Computed values

- dissociation of adsorbed SiH2I2 into SiHI2* and H* on Si-terminated MoSi2(112) (tetragonal phase) bearing 4.0 PF3 per nm², A = 1.24 nm²: optB88-vdW//rev-vdW-DF2 (remark: the same calculation in rev-vdW-DF2 missed its lab check on clean surfaces' barriers; the layer has a lower arrangement that the search missed; the surface itself rearranges; the layer rearranges into a lower form than its reference; the search may have missed a lower arrangement of the layer; the clean surface was searched harder than the layer; only an estimate, as no saddle converged) energy of the transition state less that on the clean surface, both relative to the gas 0.97 eV
- As_2O≡Ga• centre near the interface of Al2O3 on Ga-terminated GaAs(001), 0.5 Å into the GaAs from interface 2, the lower cation-terminated (001) face of GaAs against Al2O3, total charge 0, reaction: Ga• + H2 → Ga-H + H: LC-ωPBE (remark: one path at one site in one model; not checked against measurements) reaction energy from separated reactants to separated products 1.07 eV